First-principles data

r2SCAN predicts that Zn substituting for Al at the Σ5 (210)[001] symmetric tilt grain boundary in L1_2-Al₃Sc (solute on the Al site 2.9 Å away from the interface plane, boundary area of 1.12 nm² per solute atom) (remark: not checked against measurements) has an E_seg relative to a substitutional site in bulk Al₃Sc (negative if bound) of -0.03 eV.